Hg(NO3)(OH) (mercury(II) hydroxide nitrate) (P2_1/c), Hg-site Eu (EuHg), chemical potential limit: equilibrium with host decomposition phases | r²SCAN+rVV10 with HSE06 band edges | formation energy E_f of the defect with charge +1 for a Fermi level at the top of the valence band -1.39 eV | formation energy E_f of the defect with charge 0 for a Fermi level at the top of the valence band 1.73 eV | formation energy E_f of the defect with charge -1 for a Fermi level at the top of the valence band 5.04 eV
C5N2S3Cl3 (P21/c) | r²SCAN+rVV10 | distance to the convex hull 261 meV/atom | cohesive energy Ec 4.59 eV per atom | density 2.17 g cm⁻³
Sr5Au2 (C2/c) | r2SCAN | principal component of the electric field gradient at the gold site -10.1 ×10²¹ V/m² | Au-site field-gradient asymmetry parameter 0.90 | magnitude of the Au quadrupole coupling constant 134 MHz | Au NQR frequency ν_NQR (highest line) 75.2 MHz
ordered Cd0.2Zn0.8S (P3m1), hole-type charge carriers | r²SCAN + SOC | absolute Seebeck coefficient S(T = 600 K) at doping level N = 1e+18 cm⁻³ 589 uV/K | absolute Seebeck coefficient S(T = 600 K) at doping level N = 1e+19 cm⁻³ 391 uV/K | absolute Seebeck coefficient S(T = 600 K) at doping level N = 1e+20 cm⁻³ 196 uV/K | absolute Seebeck coefficient S(T = 600 K) at doping level N = 1e+21 cm⁻³ 69 uV/K